Calculations on magnesium hexafluorozirconate [C2/m] with DFT (r2SCAN) (remark: doubtful: the cell's symmetry or starting geometry may have kept it from a lower structure) yield a crystal density of 3.003 g cm⁻³, a unit-cell edge length a of 9.768 Å, a unit-cell parameter b of 5.643 Å and a c-axis lattice parameter of 5.640 Å.
Calculations on HfNbFe [Imma] with DFT (r2SCAN) yield a crystal density of 10.94 g cm⁻³, an average nearest-neighbor distance ⟨dNN⟩ of 2.624 Å, a unit-cell edge length a of 5.357 Å, a unit-cell parameter b of 5.498 Å, a c-axis lattice parameter of 6.744 Å and an average Hf-site bond length (16 nearest neighbors) of 3.093 Å.
With DFT (r2SCAN), we obtain for Na2LiTl2Br5 [C2/m] a crystal density of 4.786 g cm⁻³, an average nearest-neighbor distance ⟨dNN⟩ of 2.936 Å, a unit-cell edge length a of 15.65 Å, a unit-cell parameter b of 4.268 Å, a c-axis lattice parameter of 11.04 Å and a conventional unit cell angle β of 125.9 °.
Calculations on Rh2CoNi [C2/m] with DFT (r2SCAN) yield a crystal density of 10.69 g cm⁻³, an average nearest-neighbor distance ⟨dNN⟩ of 2.577 Å, a unit-cell edge length a of 8.504 Å, a unit-cell parameter b of 2.621 Å, a c-axis lattice parameter of 4.577 Å and a conventional unit cell angle β of 99.97 °.
Calculations on wolframite-type indium vanadate [P2/c] with DFT (r2SCAN) yield a crystal density of 5.791 g cm⁻³, an average nearest-neighbor distance ⟨dNN⟩ of 1.832 Å, a unit-cell edge length a of 4.738 Å, a unit-cell parameter b of 5.632 Å, a c-axis lattice parameter of 4.942 Å and a conventional unit cell angle β of 92.14 °. As measured, InVO4 (phase not stated) has a density of 4.61 g/cm³ (crystalline phase).
With DFT (r2SCAN), we obtain for AgScZr2 [P4mm] a crystal density of 6.405 g cm⁻³, an average nearest-neighbor distance ⟨dNN⟩ of 3.031 Å, a unit-cell edge length a of 3.228 Å, a c-axis lattice parameter of 8.341 Å and an average Ag-site bond length (12 nearest neighbors) of 3.078 Å.
With hybrid DFT (HSE06), we obtain for cubic perovskite magnesium metastannate a crystal density of 5.050 g cm⁻³, an average nearest-neighbor distance ⟨dNN⟩ of 2.152 Å, a unit-cell edge length a of 3.975 Å and an average Mg-site bond length (12 nearest neighbors) of 2.811 Å.
Calculations on aluminum monotelluride [R-3m] with r²SCAN+D3(BJ) yield a crystal density of 4.096 g cm⁻³, an average nearest-neighbor distance ⟨dNN⟩ of 2.608 Å, a unit-cell edge length a of 4.092 Å, a c-axis lattice parameter of 25.93 Å and a minimum nearest-neighbour distance for Al of 2.541 Å.
Calculations on Na2AlF5 [P4/mmm] with hybrid DFT (HSE06) yield a crystal density of 2.564 g cm⁻³, an average nearest-neighbor distance ⟨dNN⟩ of 2.001 Å, a unit-cell edge length a of 5.513 Å, a c-axis lattice parameter of 3.579 Å and an average Na-site bond length (10 nearest neighbors) of 2.672 Å.
Calculations on TiHfPtSe6 [P312] with r²SCAN+rVV10 yield a crystal density of 7.024 g cm⁻³, an average nearest-neighbor distance ⟨dNN⟩ of 2.558 Å, a unit-cell edge length a of 6.241 Å, a c-axis lattice parameter of 6.275 Å and an average Hf-site bond length (6 nearest neighbors) of 2.654 Å.
Calculations on VCo2Zn [I4/mmm] with DFT (r2SCAN) yield a crystal density of 8.468 g cm⁻³, an average nearest-neighbor distance ⟨dNN⟩ of 2.461 Å and a mean Zn–neighbor distance (8 nearest neighbors) of 2.462 Å.
With DFT (r2SCAN), we obtain for Pb2HfTiSe6 [P-1] a crystal density of 6.737 g cm⁻³, an average nearest-neighbor distance ⟨dNN⟩ of 2.662 Å, a unit-cell edge length a of 6.351 Å, a unit-cell parameter b of 6.926 Å, a c-axis lattice parameter of 7.139 Å and a mean Hf–neighbor distance (6 nearest neighbors) of 2.658 Å.
Calculations on CuHg2GaTe2SeS [P1] with DFT (r2SCAN) yield a crystal density of 6.853 g cm⁻³, an average nearest-neighbor distance ⟨dNN⟩ of 2.476 Å, a unit-cell edge length a of 5.946 Å, a unit-cell parameter b of 5.982 Å, a c-axis lattice parameter of 7.417 Å and a mean Te–neighbor distance (4 nearest neighbors) of 2.718 Å.
Calculations on zinc iodide [P-3m1] with HSE06+D3 yield a crystal density of 5.355 g cm⁻³, an average nearest-neighbor distance ⟨dNN⟩ of 2.842 Å, a unit-cell edge length a of 4.051 Å, a c-axis lattice parameter of 6.966 Å and an average I-site bond length (3 nearest neighbors) of 2.842 Å. Experimentally, it has a density of 4.7 g/cm³ (CdI2 type) and a = 4.25, c = 6.54 Å (CdI2 type).
With DFT (r2SCAN), we obtain for MgLi2SbS4 [I-42m] a crystal density of 2.620 g cm⁻³, an average nearest-neighbor distance ⟨dNN⟩ of 2.448 Å, a unit-cell edge length a of 5.631 Å, a c-axis lattice parameter of 11.52 Å and an average Li-site bond length (4 nearest neighbors) of 2.439 Å.
Calculations on ordered MgZn0.75Cd0.25In [P-43m] with DFT (r2SCAN) yield a crystal density of 5.339 g cm⁻³, an average nearest-neighbor distance ⟨dNN⟩ of 2.777 Å, a unit-cell edge length a of 6.456 Å, a mean Zn–neighbor distance (8 nearest neighbors) of 2.770 Å and a mean Cd–neighbor distance (8 nearest neighbors) of 2.875 Å.
Calculations on NbSi3CGe3 [Amm2] with DFT (PBEsol) yield a crystal density of 5.479 g cm⁻³, an average nearest-neighbor distance ⟨dNN⟩ of 2.256 Å, a unit-cell edge length a of 2.930 Å, a unit-cell parameter b of 7.701 Å, a c-axis lattice parameter of 10.93 Å and an average Nb-site bond length (4 nearest neighbors) of 2.704 Å.
With DFT (r2SCAN), we obtain for YAuInAl4 [P4/mmm] a crystal density of 6.076 g cm⁻³, an average nearest-neighbor distance ⟨dNN⟩ of 2.756 Å, a unit-cell edge length a of 4.441 Å, a c-axis lattice parameter of 7.046 Å and an average Au-site bond length (8 nearest neighbors) of 2.635 Å.
Calculations on LaGa2Al4 [Cmmm] with DFT (r2SCAN) yield a crystal density of 4.765 g cm⁻³, an average nearest-neighbor distance ⟨dNN⟩ of 2.689 Å, a unit-cell edge length a of 4.288 Å, a unit-cell parameter b of 14.74 Å, a c-axis lattice parameter of 4.258 Å and an average La-site bond length (16 nearest neighbors) of 3.393 Å.
Calculations on ordered Ta0.5Nb0.5Cr2C2N [Imm2] with DFT (r2SCAN) yield a crystal density of 8.414 g cm⁻³, an average nearest-neighbor distance ⟨dNN⟩ of 2.082 Å, a unit-cell edge length a of 5.396 Å, a unit-cell parameter b of 8.395 Å, a c-axis lattice parameter of 4.860 Å and a mean Nb–neighbor distance (6 nearest neighbors) of 2.183 Å.
With DFT (PBEsol), we obtain for Lu3C [Immm] a crystal density of 10.18 g cm⁻³, an average nearest-neighbor distance ⟨dNN⟩ of 2.378 Å, a unit-cell edge length a of 3.425 Å, a unit-cell parameter b of 4.795 Å, a c-axis lattice parameter of 10.67 Å and an average Lu-site bond length (2 nearest neighbors) of 2.380 Å.
Calculations on MgAgI3 [R-3] with DFT (r2SCAN) yield a crystal density of 4.868 g cm⁻³, an average nearest-neighbor distance ⟨dNN⟩ of 2.800 Å, a unit-cell edge length a of 7.525 Å, a c-axis lattice parameter of 21.41 Å and an average I-site bond length (3 nearest neighbors) of 2.886 Å.
Calculations on K3ClBr2 [P-3m1] with hybrid DFT (HSE06) yield a crystal density of 2.453 g cm⁻³, an average nearest-neighbor distance ⟨dNN⟩ of 3.263 Å, a unit-cell edge length a of 4.636 Å, a c-axis lattice parameter of 11.37 Å and an average K-site bond length (6 nearest neighbors) of 3.280 Å.
With DFT (r2SCAN), we obtain for RbHgBiBr3Cl3 [P1] a crystal density of 4.204 g cm⁻³, an average nearest-neighbor distance ⟨dNN⟩ of 2.726 Å, a unit-cell edge length a of 7.144 Å, a unit-cell parameter b of 7.254 Å, a c-axis lattice parameter of 7.330 Å and a mean Br–neighbor distance (2 nearest neighbors) of 2.833 Å.